| crystal | space group | system | functional | remark | formation energy [eV] |
|---|---|---|---|---|---|
| cubic scandium nitride | - | neutral scandium vacancy, N-rich case, periodic cell with 32 atoms | TPSS | doubtful: it includes the strain energy of another functional's geometry | 5.6 |
| Ti4TaRu3Al2 | P4mm, tetragonal | neutral titanium vacancy (site 4 of 4), 40-atom cell, chemical potentials of the pure elements | DFT (PBEsol) | - | 1.6 |
| YZrSb | I4/mmm | neutral Zr vacancy, 30-atom cell, from the pure elements | r²SCAN+SOC | doubtful: it includes the strain energy of another functional's geometry | 1.3 |
| ordered K2CuAs0.5Sb0.5 | Amm2, orthorhombic | neutral potassium self-interstitial, 32-atom cell, chemical potentials of the pure elements | DFT (PBEsol) | - | 1.7 |
| magnesium oxide | Ibam, orthorhombic | neutral interstitial hydrogen atom, Mg-rich case, periodic cell with 48 atoms | DFT (r2SCAN) | - | 2.5 |
| ordered Cd0.375Hg0.25Zn0.375S | P3m1, trigonal | neutral zinc antisite on the mercury site (site 2 of 2), 48-atom cell, chemical potentials of the pure elements | DFT (r2SCAN) | - | -1.6 |
| IrIn2 | Fm-3m, cubic | neutral iridium self-interstitial, Ir-rich case, periodic cell with 24 atoms | hybrid DFT (HSE06) | doubtful: it includes the strain energy of another functional's geometry | -0.6 |
| ordered Hf0.75Ti0.25S0.5Se1.5 | C2/m, monoclinic | neutral hafnium vacancy (next to 4 S and 2 Se), 36-atom cell, chemical potentials of the pure elements | r²SCAN+rVV10 | doubtful: it includes the strain energy of another functional's geometry | 8.4 |
| FeCo3 | R-3m, rhombohedral | neutral cobalt vacancy (next to 12 Co), Fe-rich case, periodic cell with 36 atoms | DFT (r2SCAN) | - | 1.9 |
| VW7 | P4/mmm, tetragonal | neutral tungsten vacancy (site 2 of 4), V-rich case, periodic cell with 32 atoms | r²SCAN+SOC | doubtful: it includes the strain energy of another functional's geometry | 4.2 |
| ordered Cd0.5Zn0.5S0.75Te0.25 | Pm, monoclinic | neutral sulfur vacancy (site 1 of 3), 32-atom cell, chemical potentials of the pure elements | MACE-MPA-0 (machine-learned potential) | - | 3.1 |
| CaPtZnAl2 | I4mm, tetragonal | neutral aluminum vacancy, 25-atom cell, chemical potentials of the pure elements | DFT (PBEsol) | - | 1.9 |